compound, system, method, remark, result
a free-standing (100) film of 8 cation layers cut from tetragonal (P42/nmc) HfO2, "indexed on a 3.6 × 3.6 × 5.2 Å cell, with 3 H2O taken up on each face per 37 Å² cell", LDA on r2SCAN+rVV10 geometries, "the same calculation in r2SCAN+rVV10 missed its lab check; it may have no barrier to the lower form; rough, as the bare film leaves this phase; only metastable", "energy change from the bare film (per H2O taken up, negative if favorable) -1.553 eV"
a free-standing (001) film of 6 cation layers cut from polar orthorhombic (Pca21) ZrO2, "polar axis c, with 2 × (F⁻ added on the positive face and O replaced by F on the negative face) per 27 Å² cell, faces named by its polarization as cut", HSE06 on r2SCAN+rVV10 geometries, "not checked against measurements; the film left that phase as it relaxed, and what it became depends on the search; rough, as the bare film leaves this phase", "energy change from the bare film (per pair of charges put on the faces, taking up HF and giving off H2O, negative if favorable) -2.934 eV"
free-standing (001) slab of polar orthorhombic (Pca21) Hf0.5Zr0.5O2 with 6 cation layers, "spontaneous polarization along c, Hf/Zr/Hf/Zr plane sequence, 4 H2O/26 Å² adsorbed on each face, 1 H⁺/26 Å² shifted from the + face to the − face", one-shot HSE06 on r2SCAN+rVV10 orbitals and geometries, "not checked against measurements; rough, as the bare film leaves this phase", "energy change from the bare film (per cell, taking up H2O, negative if favorable) -7.054 eV"